Calculated properties

We ran rev-vdW-DF2 on the reaction MoCp2* + O* → Mo(Cp)* + cyclo[CH(O)CHCHCHCH]* on Mo(321) (remark: this method puts whole depositions too far uphill) and found that its reaction energy for separately adsorbed reactants and products is 1.38 eV.

When the reaction CH3C(C)C(C)CH2* → CH2C(C)C(C)CH2* + H* on Ru(10-15) is calculated with r²SCAN+rVV10//rev-vdW-DF2 (remark: not checked against measurements), the reaction energy for separately adsorbed reactants and products is -0.23 eV.